Computed values

Crystal & Space group & Functional & Remark & Result \\
\hline
AgCuAuSn & F-43m & LDA (VWN) & doubtful & DOS within ~0.2 eV of E_F 0.228 states/eV per atom \\
Fe3 Mn1 & No. 123 & WC & - & DOS within ~0.2 eV of E_F 1.015 states/eV per atom; mean Fermi speed 2.412 10⁵ m/s; degree of spin polarisation around E_F 42.06 %; maximum local spin moment 2.258 μ_B \\